Formula	Symmetry	Case	Method	Remark	Result	measured
tetragonal intermetallic MoAl2	P4/mmm, no. 123	-	PBEsol+DMFT	-	computed energy band gap 0.00 eV	MoAl2 (phase not stated): band gap = 0 eV (metallic, no gap)
In5N2As3	R3m	at 3 GPa	r2SCAN	-	average volume per atom 22.0 Å³ per atom	-
trigonal silver scandium sulfide (AgScS2)	P3m1, no. 156	-	HSE06	-	computed energy band gap 2.58 eV	-
trigonal magnesium gold antimonide (Mg2Au3Sb)	P-3m1, no. 164	lattice parameters set to Mg2Ir3Sb values	HSE06	-	computed energy band gap 0.00 eV	-
trigonal barium strontium zirconium oxide (Ba2SrZr3O9)	P3m1, no. 156	-	PBEsol	-	computed lowest direct bandgap 3.440 eV	-
orthorhombic intermetallic Y2Ir2Ga	Immm, no. 71	-	r2SCAN	without LO-TO splitting	maximum zone-center phonon frequency (no LO-TO splitting) 229 cm⁻¹	-
Na3LiCl3Br	P4/mmm	-	MACE-MPA-0+D3(BJ) (machine-learned potential)	-	Hill-averaged shear modulus GH 17.13 GPa; modulus of elasticity (Hill average) 42.26 GPa; maximum phonon frequency at Γ (simulation cell) 217.7 cm⁻¹; isotropic Poisson ratio (VRH) 0.234; longitudinal wave speed cL in a polycrystal 4.408 km s⁻¹; S-wave velocity of the polycrystalline material 2.599 km s⁻¹	-
cubic calcium hexafluorozirconate (CaZrF6)	Fm-3m, no. 225	lattice parameters set to CaTiF6 values	HSE06	-	mean nearest-neighbor separation 1.997 Å; average nearest-neighbor distance at the 6-coordinate Zr site 1.975 Å	-
MgYSn2	P4/mmm	-	LDA	-	average volume per atom 23.2 Å³ per atom	-
cubic intermetallic TaW	Fd-3m, no. 227	-	r2SCAN	-	elastic tensor component C44 69.00 GPa; isotropic Poisson ratio (VRH) 0.363; longitudinal wave speed cL in a polycrystal 4.495 km s⁻¹; S-wave velocity of the polycrystalline material 2.084 km s⁻¹; Debye temperature from elastic constants 272.8 K	-
HfO2	Pca21	-3% biaxial strain in the (001) plane	r2SCAN	-	longest Hf bond length in the first coordination shell 2.193 Å; strain perpendicular to the (001) plane 2.016 %	-
Cs6OTe2	P-3m1	-	r2SCAN	-	total (electronic + ionic) dielectric constant 10.6	-
KBaBO3	C2/m	-	OFR2	doubtful	direction-averaged hole mass mh (harmonic mean) 3.676 m0	-
layered hexagonal MgMoN2	-	+2% biaxial strain parallel to (0001)	SevenNet-0+D3(BJ) (machine-learned potential)	-	strain energy 13.16 meV atom⁻¹; mean biaxial stress (tension positive) 10.33 GPa	-
tetragonal Ag2CdGeS4	I-42m, no. 121	uniaxially strained by -2% along [100]	PBEsol+D3(BJ)	-	average volume per atom 21.9 Å³ per atom	-
monoclinic gallium sesquisulfide	Cc, no. 9	at 4 gigapascals	r2SCAN	-	lowest zone-center optical phonon frequency (negative if imaginary) 72.60 cm⁻¹; mean electronic dielectric constant ε∞ 5.808; direction-averaged n(0) 2.410	Ga2S3 (γ, F-43m) at ambient pressure: electronic permittivity = 5.8 (298 K, infrared reflectivity)